DFT results

calcium titanium rhenium oxide (Ca2TiReO6) [P21/c, No. 14], (201) facet | r²SCAN | surface energy 1.54 J/m²